First-principles data

1. S-phase MgCuAl<sub>2</sub>: r2SCAN meta-GGA density 3.63 g/cm³, energy above competing phases -34 meV/atom, cohesive energy 3.39 eV/atom, states at Fermi level 0.27 per eV per atom